## orthorhombic N3NbTa2 [Amm2, no. 38], (010) surface, slab thickness = 4.4 Å
r2SCAN results
vacuum work function: 4.17 eV

## orthorhombic CoFe3 [Immm, no. 71], (010) surface, slab thickness = 7.9 Å
PBEsol results
vacuum work function: 4.93 eV